PBE+D3(BJ) predicts that orthorhombic TaWMo₂S₈ (space group Pmm2) has an electronic density of states near the Fermi level (within about 0.4 eV) of 0.228 states/eV per atom.